According to G0W0@ωB97X-D3(BJ)//ωB97X-D3(BJ), gaseous YPhCl2 (name: dichloro(phenyl)yttrium) (remark: not checked against measurements) has an IE of occupied level 7, numbered from the top with degenerate levels merged of 12.3 eV, an IE of occupied level 8, numbered from the top with degenerate levels merged of 12.7 eV, an IE of occupied level 9, numbered from the top with degenerate levels merged of 13.0 eV, an IE of occupied level 10, numbered from the top with degenerate levels merged of 13.8 eV, an IE of occupied level 11, numbered from the top with degenerate levels merged of 14.9 eV and an IE of occupied level 12, numbered from the top with degenerate levels merged of 15.3 eV. At the G0W0@ωB97X-D3(BJ)//ωB97X-D3(BJ) level, gaseous In(hfac) (name: (hexafluoroacetylacetonato)indium) (remark: not checked against measurements) shows an IE of occupied level 8, numbered from the top with degenerate levels merged of 15.4 eV, an IE of occupied level 9, numbered from the top with degenerate levels merged of 15.9 eV, an IE of occupied level 10, numbered from the top with degenerate levels merged of 16.0 eV, an IE of occupied level 11, numbered from the top with degenerate levels merged of 16.5 eV, an IE of occupied level 12, numbered from the top with degenerate levels merged of 16.9 eV and an IE of occupied level 13, numbered from the top with degenerate levels merged of 16.9 eV. According to GGA-PBEsol, the band of the Ga-O stretch of O bonded to Ga and Si (one mode per cell) at the reacting site before the step O-SiH2(NEt2)* + H2O → O-SiH2(OH)* + HNEt2 (earlier: SiH2(NEt2)2 binds at O-H and loses NEt2 as HNEt2) on OH-terminated amorphous InGaZnO<sub>4</sub> (6.9 OH nm⁻²) (slab model with a cell area of 1.2 nm²) (remark: not checked against measurements; one small patch, and a learned potential made the glass; rough, from few k-points) has an infrared intensity per cell, sum of the two in-plane polarizations of 12 km/mol. At the r2SCAN on HSE06 geometries level, a complex of a substitutional P impurity at the C site and a substitutional Sc impurity at the Si site in 4H-silicon carbide (4H polytype, charge +1, spin 1/2, on the quasi-cubic site of C and the quasi-cubic site of Si, about Cs symmetry, nucleus: P with 3 Si at 2.14 to 2.16 Å and 1 Sc at 2.43 Å, part of the defect, 3.32 Å from the atom with the most spin) (remark: the isotropic part lacks core polarization) shows an isotropic ³¹P hyperfine coupling constant of -0.36 MHz and a ³¹P dipolar HFC A<sub>dip</sub> (A∥ = A<sub>iso</sub> + 2A_dip) of 2.85 MHz. At the LAK on r2SCAN geometries level, a Zn atom (bonded to 4 O; 2.43 Å from the defect) at interstitial H (charge -1; as a hydroxyl; nearest metals Zn at 2.4 Å, In at 2.5 Å, Zn at 2.7 Å, In at 2.9 Å and In at 3.0 Å) in amorphous oxide with a metal composition of In:Ga:Zn = 2:1:2 (remark: such values missed their lab check; a learned potential made the glass; it may ionize in a larger cell; metals trap two of the electrons, and in HSE06 such forms are almost never as stable as charge +1) shows a C_Q(⁶⁷Zn) of -27.2 MHz. At the PBEsol on HSE06 geometries level, a complex of a substitutional Mg impurity at the Zr site and a substitutional Ta impurity at the Zr site in monoclinic zirconium dioxide (charge -2, spin 1/2, about C1 symmetry, nucleus: Zr with 7 O at 1.98 to 2.37 Å, 3.87 Å from the atom with the most spin) shows a spin density integrated over the atom's Voronoi cell of 0.051 electrons. According to r2SCAN on r2SCAN+rVV10 geometries, an S atom (in F3S; bonded to 3 F, and to Ge of the surface) of reacted SF4 (split into F3S (on Ge) and F (on Si)) on Si0.5Ge0.5(100)-(2×1), with one H on each dimer atom (coverage 0.82 per nm²) (remark: one random arrangement of the alloy; other products may be lower; less sure, as electrons probably drifted into a level that the hole pulls down) has a final-state Bader charge of S, including the core-hole charge of 1.26 e and a Bader electron gain ΔN of the adsorbate in response to core ionization (overestimates the transferred charge) of 0.52. According to LDA, Sc/W co-doped tetragonal HfO<sub>2</sub> (P42/nmc) with 12.5% Sc and 6.25% W on the cation sites (fully relaxed, single Hf<sub>26</sub>Sc<sub>4</sub>W<sub>2</sub>O<sub>64</sub> SQS) (remark: not checked against measurements; the tetragonal cell is distorted, and is tetragonal only on average) has a smallest pseudocubic lattice constant of 5.002 Å, an intermediate pseudocubic lattice parameter of 5.026 Å and a long-axis lattice parameter of the pseudocubic cell of 5.101 Å. According to rev-vdW-DF2, HCO adsorbed on Ir(111) already carrying 2.9 PF<sub>3</sub> adsorbates per square nanometre (periodic surface cell of 1.03 square nanometres) has a closest C(ads)–Ir(surf) contact of 1.95 Å, a closest O(ads)–Ir(surf) contact of 2.18 Å, a r(C–H) within the adsorbate of 1.11 Å and a r(C–O) within the adsorbate of 1.26 Å. According to HSE06, interstitial Pd in ceria (CeO2) in Fm-3m (remark: a lower state may be missing; less sure for a partly filled d or f shell; r2SCAN misplaces the host's 4f levels; the host's gap may be too narrow; this method missed its lab check) has a (0/-1) CTL above the VBM of 3.10 eV and a (0/-1) CTL below the CBM of 0.53 eV. At the HSE06 level, a complex of a substitutional In impurity at the Hf site and a substitutional S impurity at the O site in monoclinic hafnia (charge 0, spin 1/2, on the O site with 3 Hf at a mean 2.08 Å, about C1 symmetry, nucleus: Hf with 7 O at 2.07 to 2.24 Å and 1 S at 2.82 Å, 2.82 Å from the atom with the most spin) (remark: this charge is never the stable one; the isotropic part lacks core polarization) shows a ¹⁷⁷Hf A-tensor eigenvalue of smallest magnitude of -11.9 MHz, a principal component of A(¹⁷⁷Hf) with the second-largest magnitude of -12.9 MHz and a ¹⁷⁷Hf HFC principal value A<sub>ii</sub> (greatest in magnitude) of -13.1 MHz. According to r2SCAN+rVV10, the (111) surface of CoSi<sub>2</sub>, terminated by a Si-Co-Si trilayer and initially bare, after adsorbing 0.9 N per square nanometre (in-plane supercell area: 1.10 nm2) (remark: a rebuilt layer, which a real surface needn't reach; r2SCAN+rVV10's magnetism here may be an artefact) has a mean Bader charge before modification of surface Si bonded to 1 N of the added atoms of 0.46 e, a mean net atomic charge (Bader) after modification, surface Si with 1 added N neighbours of 0.95 e, a mean d(Si–Co) of intact back bonds, pre-modification, surface Si receiving 1 added N of 2.281 Å and a mean Si–Co back-bond length after modification, intact back bonds of surface Si bonded to 1 added N of 2.265 Å. At the PBE0-D3(BJ)//ωB97X-D3(BJ) level, MoO<sub>2</sub>Cl<sub>2</sub> + HCOOH → MoO(HCOO)(OH)Cl<sub>2</sub> (addition, gas phase) (remark: not checked against measurements) shows an enthalpy of activation at 298 K (singlet pathway, from separated reactants) of 5.7 kJ/mol. At the ωB97M-V//r2SCAN+rVV10 level, the reaction MgCl2(CH3CN)* + CH3CN(g) → MgCl2(CH3CN)2* at a top Mg atom (originally bonded to 5 O) on MgO (100) surface, no adsorbates (in-plane supercell area: 1.41 nm2) (remark: not checked against measurements; a state may be metastable) shows a reaction energy ΔE for taking up the ligand of -0.71 eV. At the optB88-vdW on rev-vdW-DF2 geometries level, an ordered monolayer of the phosphonic acid C12H11O3P (R-PO(OH)2 → RPO3H* + ½ H2, R = biphenyl-4-yl) on bare Al(111) substrate (remark: not checked against measurements; a thicker slab binds a little more weakly; a small difference, which magnifies errors; at one density or more, a proton has passed between the heads, so the equation gives their average form) shows a grafting energy per additional molecule between grafting densities of 3.63 and 4.15 nm⁻² (negative = favourable) of -3.0 eV and a grafting energy per additional molecule between grafting densities of 4.15 and 4.84 nm⁻² (negative = favourable) of -2.9 eV. According to r2SCAN+rVV10//rev-vdW-DF2, the dissociation step *Al(CH<sub>3</sub>)F → *AlF + *CH<sub>3</sub> on the (110) facet of RuAl terminated by both Al and Ru (remark: this method puts whole depositions too far uphill; the slab's lower magnetic state isn't used) has a reaction energy E<sub>rxn</sub>, non-interacting separate adsorbates of -0.24 eV. At the GGA-PBEsol level, wurtzite GaN with Be on 16.7% of the cation sites and Si on 16.7% of the cation sites (stress-free, one quasi-random Ga32Be8Si8N48 cell, lowest unconstrained path found for polarization reversal in 48 formula units) (remark: not checked against measurements) shows a barrier height for polarization switching of 98.9 meV per formula unit. According to harmonic transition-state theory on r2SCAN+rVV10//rev-vdW-DF2, the reaction TaBr5* → TaBr4* + Br* on Si-terminated TaSi2(10-12) precovered with 7.9 Cl per nm² (1.53 nm² cell) (remark: the same calculation in rev-vdW-DF2 missed its lab check on clean surfaces' barriers; the surface itself rearranges; counts from the reactant's rearranged layer; the top may be too high, as its layer is in a higher form than the reactant's; may include a further rebuilding of the surface; may be too fast, as any rise to the separated fragments isn't counted) has a log10 of the reactive sticking coefficient at 300 °C, neglecting site blocking by the layer of -11.7. At the r2SCAN+rVV10 level, polar orthorhombic (Pca21) HfO2 with In on 6.25% of the cation sites and compensating vacancies on 1.56% of the O sites ((111) film at -2% biaxial strain, one quasi-random Hf30In2O63 cell, uniform polarization reversal through the tetragonal structure) (remark: this method missed its lab check; the tetragonal structure is distorted; real films switch at far lower fields) shows an E<sub>c</sub>,int from the path's maximum slope, forward direction of 13.6 MV/cm and an intrinsic switching field from the maximum slope of the energy path, backward of 10.9 MV/cm. According to harmonic transition-state theory on rev-vdW-DF2, the formation of Mo(C<sub>6</sub>H<sub>6</sub>)(CO)<sub>2</sub>* and CO* from Mo(C<sub>6</sub>H<sub>6</sub>)(CO)<sub>3</sub>* on the (110) facet of Mo already carrying 9.1 CO* per nm² (periodic surface cell of 1.75 square nanometres) (remark: this method missed its lab check on clean surfaces' barriers; the barrier may be too high, as the path starts above the reactants' lowest state; may be too fast, as any rise to the separated fragments isn't counted) has a log10(k<sub>f</sub>/s⁻¹) at 200 °C of -4.8, a log10(k<sub>f</sub>/s⁻¹) at 300 °C of -1.5 and a log10(k<sub>f</sub>/s⁻¹) at 400 °C of 0.8. According to r²SCAN, a Zn atom (with a share of the trapped electrons; neighbours O at 2.00, 2.06 and 2.16 Å; nearest metal Zn at 2.53 Å; 6.23 Å from the defect) at interstitial H (charge -1; as a hydroxyl; nearest metals Ga at 2.5 Å, In at 2.7 Å, In at 3.0 Å, Ga at 3.1 Å and Zn at 3.1 Å) in amorphous oxide with a metal composition of In:Ga:Zn = 1:2:1 (remark: a learned potential made the glass; it may ionize in a larger cell; metals trap two of the electrons, and in HSE06 such forms are almost never as stable as charge +1) has a gain ΔN<sub>s</sub> in sphere-integrated s-state occupation, referenced to the same atom in the defect-free system of 0.08. At the HSE06-D3(BJ)//r2SCAN+rVV10 level, the reaction La* + 3 HCl(g) + TMEDA(g) → La vacancy holding 3 H + LaCl3(TMEDA)(g) (TMEDA = tetramethylethylenediamine) at a top La atom (originally bonded to 6 O) on La<sub>2</sub>O<sub>3</sub>(0001) (hexagonal, bare surface) (in-plane supercell area: 1.20 nm2) (remark: not checked against measurements) shows an overall reaction energy, normalized per atom removed of -3.19 eV. At the PBEsol on HSE06 geometries level, a complex of a substitutional Mg impurity at the Al site and the H interstitial in theta-aluminum oxide in C2/m, monoclinic (charge +1, spin 1/2, on the Al site with 6 O at a mean 1.93 Å, about C1 symmetry, nucleus: Al with 6 O at 1.87 to 1.98 Å, 1.98 Å from the atom with the most spin) (remark: HSE06, which gave the structure, may spread the hole too far; the isotropic part lacks core polarization) shows a ²⁷Al isotropic hyperfine coupling constant of -10.6 MHz and a ²⁷Al dipolar hyperfine coupling b (A<sub>∥</sub> = a<sub>iso</sub> + 2b) of 0.47 MHz. At the harmonic transition-state theory on r2SCAN+rVV10//rev-vdW-DF2 level, the reaction NiCp(NO)* → Ni(cyclo[CCHCHCHCH])(NO)* + H* on Ni/Si-terminated NiSi(111) precovered with 5.2 Cl per nm² (periodic surface cell of 1.16 square nanometres) (remark: the same calculation in rev-vdW-DF2 missed its lab check on clean surfaces' barriers; the layer rearranges into a higher form than its reference, and a lower one may exist; the barrier may be too high, as the path starts above the reactants' lowest state; the search may have missed a lower arrangement of the layer; may be too fast, as any rise to the separated fragments isn't counted) shows a log10(k<sub>f</sub>/s⁻¹) at 200 °C of -12.3, a log10(k<sub>f</sub>/s⁻¹) at 300 °C of -7.8 and a log10(k<sub>f</sub>/s⁻¹) at 400 °C of -4.7.